formula, symmetry, system, method, result
MgPd₂Ga intermetallic, No. 123, -, HSE12s, electronic DOS in a window of about ±0.2 eV centered on the Fermi energy 0.308 states/eV per atom
Sc₃TiCu₄ intermetallic, No. 123, -, WC, magnetic moment per atom 0.1 μB per atom
lithium antimonide (Li₃Sb), No. 225, +1% biaxial strain in the (001) plane, SevenNet-0 (machine-learned potential), strain energy 0.306 meV/atom; mean in-plane normal stress in the tension-positive convention 0.281 GPa
strontium manganese oxide (Sr₂MnO₃), No. 71, -0.5% uniaxial strain along [010], SevenNet-0 (machine-learned potential), mean atomic volume 16 A^3/atom